Simulation summary

crystal, symmetry, system, functional, remark, result
ordered Sb0.5P1.5In, P-6m2, -, PBE, -, density 5.582 g/cm³; mean distance to the nearest neighbour 2.794 Å; lattice constant a 3.852 Å; lattice constant c 10.29 Å; mean distance from the P site to its 6 nearest neighbours 2.808 Å
Pb2GeSe3, P3m1, P3m1 atomic arrangement with 17% mixed pairs, PBEsol, -, density 7.718 g/cm³; lattice constant a 4.170 Å; lattice constant c 20.69 Å
Fe8WMoTi2, P3m1, -, PBEsol, doubtful, density 9.689 g/cm³; mean distance to the nearest neighbour 2.410 Å; lattice constant a 4.628 Å; lattice constant c 7.598 Å; mean distance from the Ti site to its 16 nearest neighbours 2.745 Å
ordered Sn0.25Ge0.75S, Pm, -, rev-vdW-DF2, -, density 4.415 g/cm³; mean distance to the nearest neighbour 2.481 Å; lattice constant a 4.307 Å; lattice constant b 3.767 Å; lattice constant c 10.78 Å; β of the conventional cell 90.18 °
TaPb2TiO6, Pmm2, -, PBE, -, density 9.335 g/cm³; mean distance to the nearest neighbour 2.143 Å; lattice constant a 4.032 Å; lattice constant b 8.087 Å; lattice constant c 4.032 Å; mean distance from the Ti site to its 6 nearest neighbours 2.020 Å
TiCdAg2O4, P-3m1, -, PBEsol, -, density 6.794 g/cm³; mean distance to the nearest neighbour 2.031 Å; lattice constant a 3.134 Å; lattice constant c 12.64 Å; mean distance from the Cd site to its 6 nearest neighbours 2.222 Å
GaYCu2S4, I-4, -, PBEsol, -, density 4.197 g/cm³; mean distance to the nearest neighbour 2.338 Å; lattice constant a 5.391 Å; lattice constant c 11.27 Å; mean distance from the Y site to its 4 nearest neighbours 2.588 Å
Hf2CN, Imma, -, PBEsol, -, density 13.50 g/cm³; mean distance to the nearest neighbour 2.269 Å; lattice constant a 6.435 Å; lattice constant b 9.102 Å; lattice constant c 6.434 Å
Ni2FeClBr5, P3m1, -, rVV10, -, density 4.771 g/cm³; mean distance to the nearest neighbour 2.564 Å; lattice constant a 3.684 Å; lattice constant c 18.01 Å; mean distance from the Ni site to its 6 nearest neighbours 2.543 Å
LaB2, I4/mmm, -, PBE, -, density 4.681 g/cm³; mean distance to the nearest neighbour 1.934 Å; lattice constant a 4.040 Å; lattice constant c 6.978 Å; mean distance from the B site to its first shell of neighbours 1.542 Å
Al8Cu3Co, C2, -, PBEsol, -, density 4.547 g/cm³; mean distance to the nearest neighbour 2.446 Å; lattice constant a 7.586 Å; lattice constant b 5.947 Å; lattice constant c 7.744 Å; β of the conventional cell 103.3 °
NbTaW2Mo4, R-3m, -, PBEsol, -, density 13.39 g/cm³; mean distance to the nearest neighbour 2.740 Å; lattice constant a 4.480 Å; lattice constant c 21.94 Å; mean distance from the Nb site to its 8 nearest neighbours 2.741 Å